Calculated properties

Crystal, Symmetry, System, Functional, Remark, Isotropic ⁷³Ge hyperfine constant [MHz], Anisotropic ⁷³Ge hyperfine coupling constant b (A∥ = a + 2b) [MHz]
argutite (GeO₂), -, "complex of nitrogen on the oxygen site and a vacant oxygen site (N_O–Va_O), charge 0, spin 1/2, about C2v symmetry, nucleus: Ge with 1 N at 1.80 Å and 4 O at 1.82 to 1.93 Å, 3.65 Å from the atom with the most spin, mean of 2 alike", PBEsol on HSE06 geometries, this charge is never the stable one; the isotropic part lacks core polarization, -71.1, -3.24
diamond-cubic Ge, Fd3̄m, "complex of boron at a substitutional site and sulfur at a substitutional site (B_Ge–S_Ge), at the measured lattice, charge 0, spin 1/2, about Cs symmetry, nucleus: Ge with 4 Ge at 2.44 to 2.45 Å, 3.94 Å from the atom with the most spin, mean of 2 alike", r2SCAN on HSE06 geometries, the isotropic part lacks core polarization, -16.9, -1.30
zinc blende Si₀.₅Ge₀.₅, F4̄3m, "complex of gallium on the silicon site and hydrogen at an interstitial site (Ga_Si–Hᵢ), an ordered alloy, charge -1, spin 1/2, about Cs symmetry, nucleus: Ge with 1 H at 1.72 Å, 2 Si at 2.36 Å and 1 Ga at 2.40 Å, 3.29 Å from the atom with the most spin", DFT-HSE06, this charge is never the stable one; probably depends on the cell's size; the isotropic part lacks core polarization, -28.7, -8.88